r2SCAN+rVV10 run on baddeleyite (zirconia), (010) face, film 10.4 angstroms in thickness finished: VBM depth below vacuum = 3.76 eV
GGA-PBE run on ScAlN2 (P3m1), neutral Cu at an interstitial site (Cu_i), 36-atom supercell finished: max. displacement of host atoms = 0.202 Å